{"formula": "BaSb2O6", "sg": "P-31m", "xc": "DFT (r2SCAN)", "remark": "without LO-TO splitting", "highest zone-center phonon [cm⁻¹]": 661}
{"formula": "tetragonal LuB2C2", "sg": "P4/mbm, #127", "xc": "a learned potential, quasi-harmonic to first order, on a structure that the potential relaxed and DFT didn't", "thermal expansion along c at 300 K by a learned potential [10⁻⁶/K]": 14.6}
{"formula": "tetragonal BaAu3Ga", "sg": "P4/nmm, #129", "xc": "DFT (r2SCAN)", "share of sunlight that a flat surface absorbs [%]": 41, "plasmonic quality −ε1/ε2 at 250 nm": 0.03, "reflectance at 250 nm [%]": 33, "transmittance of daylight through a film 10 nm thick [%]": 33, "contrast of the reflectance between polarisations at 250 nm [points]": 4, "ratio of the second-greatest to the greatest of the three principal plasma energies": 0.68}
{"formula": "triclinic ordered Na0.5Li0.5CuO2", "sg": "P-1, #2", "xc": "DFT (PBEsol)", "density [g/cm³]": 4.38}
{"formula": "trigonal Na2Sb2B2O7", "sg": "P-3m1, #164", "xc": "hybrid DFT (HSE06)", "computed band gap [eV]": 3.50}
{"formula": "tetragonal BaNbO2N", "sg": "P4mm, #99", "xc": "DD-r2SCANH with spin-orbit coupling", "excess of the least direct gap over the band gap by DD-r2SCANH [eV]": 0.38}
{"formula": "tetragonal Y4Al2Te", "sg": "I-42d, #122", "xc": "DFT (r2SCAN)", "magnetic moment [μB per atom]": 0.00}
{"formula": "NaHf2CO2", "sg": "P-3m1", "xc": "DFT (r2SCAN)", "volume [Å³ per atom]": 12.2}